{"formula": "H interstitial defect in the vicinity of the monoclinic HfO₂(001)/a-SiO₂ interface", "case": "within amorphous SiO₂, 0.9 Å off interface 1, attached to 1 O in charge state q = +1, to 1 Si in charge state q = -1", "xc": "r2SCAN", "remark": "one site in one model; one charge is only metastable; the H stays a proton, with its electrons on the stack's own atoms; the same calculation in HSE06 missed its lab check", "(+1/0) charge transition level above the VBM of monoclinic HfO₂ [eV]": 4.97}